DFT results

transition-state theory on r²SCAN+rVV10 gives the reaction O-H* + MoO2Cl2 → O-MoO2Cl* + HCl at a full inhibitor layer of ethanol (bound by EtOH + OH* → C2H5O* + H2O; 3.4 per nm²) on a-SiO2 slab with 4.1 surface OH per nm² (10 Pa gas pressure, 1.45 nm² cell) (remark: not checked against measurements; one patch of a glass that a learned potential made; the slab has a lower form; with estimated vibrations) a log10 of the attempt frequency for reaction from the adsorbed state in s⁻¹ at 400 °C of 11.6 and a log10 of the rate constant from the adsorbed state in s⁻¹ at 400 °C of 3.7.

r²SCAN-D4//ωB97X-D3(BJ) predicts that the reaction RhFCl2(g) + e⁻ → RhFCl⁻(g) + Cl(g) (remark: not checked against measurements) has a thermodynamic threshold (T = 0 K) of -0.31 eV.

PBEsol on rescaled r²SCAN geometries predicts that a freestanding (110) thin film (t = 0.68 nm) of Ir (No. 225) (5 layers of atoms, upper face decorated with ordered nitrogen adatoms (9.5 nm⁻²), J ∥ [1-10], T = 300 K) (remark: not checked against measurements) has a ballistic conductance per width G/W at -0.2 eV relative to the Fermi level of 10.9 G₀/nm, a ballistic conductance per width G/W at -0.1 eV relative to the Fermi level of 11.6 G₀/nm, a ballistic conductance per width G/W at +0.1 eV relative to the Fermi level of 12.3 G₀/nm and a ballistic conductance per width G/W at +0.2 eV relative to the Fermi level of 13.0 G₀/nm.

r²SCAN + SOC + Boltzmann transport with a constant relaxation time predicts that PdNa2H2 (No. 139) (geometry optimized at the r²SCAN level) (remark: the same calculation in r2SCAN missed its lab check on Hall coefficients for a constant mean free path; so anisotropic that a polycrystal's value can lie far from the mean) has a weak-field ordinary Hall coefficient at 295 K with the magnetic field along the a axis of -93.9 ×10⁻¹⁰ m³/C, an initial slope dρ_H/dB of the ordinary Hall resistivity at 295 K for B ∥ c (negative if electron-like) of -12.9 ×10⁻¹⁰ m³/C and an ordinary R_H at 295 K (low-field limit, directional average, negative if electron-like) of -66.9 ×10⁻¹⁰ m³/C.

PBE0-D3(BJ) on r²SCAN+rVV10 geometries predicts that the reaction Si-H + H2 → Si-H + H2 of one molecule with one Si-H bond in hydrogenated amorphous silicon, with 10% H (modelled as H12Si108) (mean over 3 typical bonds) (remark: barely checked against measurements; a learned potential made the glass; some cells of the glass have a lower form; probably about 0.2 eV too low, to judge by coupled cluster on molecules) has a TS energy (relative to the isolated molecule and bare glass) of 2.41 eV.

ωB97M(2)//PBE0-D3(BJ) gives the gas-phase reaction BMe2(OtBu) → BMe2 + OtBu (remark: not checked against measurements) a DH_298 (bond dissociation enthalpy) of 568.0 kJ/mol.

rev-vdW-DF2//r²SCAN+rVV10 predicts that the reaction Mo(NtBu)2(NMe2)2 → Mo(NtBu)(NMe2)2* + NtBu* (Mo(NtBu)2(NMe2)2 = bis(tert-butylimido)bis(dimethylamido)molybdenum) at a full inhibitor layer of aniline (bound by aniline → C6H6N* + ½ H2; 2.0 per nm²) on W(110) (clean surface) (surface cell area 1.48 nm²) (remark: not checked against measurements) has a reaction energy from the separated reactants to the adsorbed products of -0.93 eV.

r2SCAN predicts that a Zn atom (bonded to 3 O; to 4 O without the defect; 2.11 Å from the defect) at an O vacancy (charge 0; the missing O was bonded to 2 Ga and 1 Zn; nearest metals Ga at 1.1 Å, Zn at 2.1 Å, Ga at 2.8 Å, Ga at 3.0 Å and Ga at 3.2 Å) in amorphous InGaZnO4 (remark: such values missed their lab check; a learned potential made the glass) has a ⁶⁷Zn NQCC (C_Q) of 54.5 MHz and an electric field gradient asymmetry parameter of 0.39.